crystal & symmetry & functional & result \\
\hline
orthorhombic BiMn2O6P & Pnma & r2SCAN+U & bulk modulus K 93 GPa \\
monoclinic IrCuRbCl6 & C2 & r2SCAN+rVV10 & average volume of rubidium atoms by Bader partitioning 28.4 Å3; average volume of copper atoms by Bader partitioning 10.7 Å3; average volume of iridium atoms by Bader partitioning 14.6 Å3; average volume of chlorine atoms by Bader partitioning 28.0 Å3 \\
monoclinic SnHgAg2Se3S & Cm & r2SCAN+rVV10 & effective mass of holes in the b direction 0.63 m₀; hole effective mass mh* at 13° from the (001) normal 0.71 m₀; hole mass 13° off the a-axis 1.1 m₀ \\
hexagonal Mo3InTe3 & P63/m & r2SCAN+rVV10 & luminous transmittance T_lum for a 10 nm thin film 19 %; hyperbolic spectral bandwidth Δ(ħω) 0.21 eV; average interband ε₂ between 800 and 2500 nm 3.1 \\
monoclinic Al2Ca5Si3O14 & C2/c & r2SCAN meta-GGA & B 172 GPa \\
cubic Fe3Ti & Fm-3m & r2SCAN meta-GGA & absorption cross section per unit volume of a small sphere in water from 400 to 700 nm 11 μm²/μm³; absorption cross section per unit volume of a small sphere in water from 700 to 1350 nm 5.8 μm²/μm³ \\
hexagonal Ir3NdB2 & P6/mmm & r2SCAN meta-GGA & (ρλ)_max (worst transport axis) 23.5 ×10⁻¹⁶ Ω m² \\
orthorhombic ordered Cu3In0.5Al0.5 & Pmm2 & r2SCAN meta-GGA & formation energy from the elements -0.09 eV atom⁻¹ \\